crystal; symmetry; system; theory; remark; result; experimental value
RhTeF; P63/mmc; -; HSE06 hybrid DFT; -; calculated smallest direct gap 2.39 eV; -
Cs5AuBi2; I4/mcm; -; HSE06 hybrid DFT; -; calculated smallest direct gap 1.10 eV; -
MnO2; I4/m; -; r2SCANh; -; "calculated smallest direct gap 2.77 eV; theoretical density 4.35 g cm⁻³"; "density 4230 kg/m³ (cryptomelane, α); MnO2 (pyrolusite, P42/mnm): band gap 0.25 eV"
Si2O3Br2; P-4; -; HSE06 hybrid DFT; -; calculated smallest direct gap 6.28 eV; -
Ra2NdBiO6; C2/m; -; HSE06 hybrid DFT; 4f levels left out; calculated smallest direct gap 3.89 eV; -
CdI2-type germanium(IV) sulfide; -; spin polarization neglected; HSE06+D3; -; "calculated smallest direct gap 2.11 eV; theoretical density 4.04 g cm⁻³"; GeS2 (orthorhombic, Fdd2): density 2.94 g/cm³ (single crystal)
NaV2Se4; Pnnm; -; r2SCAN meta-GGA; -; calculated smallest direct gap 0.64 eV; -
MgCd3(CO3)4; R-3; -; HSE06 hybrid DFT; -; calculated smallest direct gap 5.96 eV; -